DFT results

formula	system	theory	remark	shortest Cl(adsorbate)-Zn(surface) bond length [angstrom]	largest Cl-Cl bond length change, adsorbed minus free molecule [angstrom]
Cl2 adsorbed on bare wurtzite-phase ZnO(10-10)	associative (non-dissociative) adsorption at 0.75 nm⁻²	r2SCAN+rVV10	at best metastable, as a reacted form is lower in r2SCAN+rVV10	2.51	0.126